Calculated properties

r2SCAN+rVV10 with independent particles and HSE06's gap gives NbOCl2 in Fddd (gap: HSE06, wavelength: 420, thickness: 500) an α at λ = 420 nm of 0.26 per μm, a photovoltaic efficiency limit for an absorber thickness of 500 nm of 11.5 % and an ion-clamped dielectric constant within the independent-particle approximation (IPA) of 4.82.